Calculated properties

Crystal & System & Theory & Remark & Result \\
\hline
near-interface oxygen vacancy in a-HfO$_{2}$/a-Al$_{2}$O$_{3}$ & 1.7 Å into the amorphous HfO2 from interface 2, at a site bonded to 1 Al + 2 Hf & HISS & one site in one model; the glass itself may hold the carrier; not converged with the cell's size; the same calculation in HSE06 missed its lab check & thermodynamic transition level ε(0/-1) relative to the valence band maximum of amorphous HfO$_{2}$ 5.49 eV \\
near-interface oxygen vacancy in a-HfO$_{2}$/a-SiO$_{2}$ & 2.7 Å into the amorphous HfO2 from interface 1, at a site bonded to 3 Hf & HISS & one site in one model; includes a wider rearrangement of the stack; not converged with the cell's size; a lower structure may be missing; the same calculation in HSE06 missed its lab check & thermodynamic transition level ε(+2/+1) relative to the valence band maximum of amorphous HfO$_{2}$ 4.66 eV \\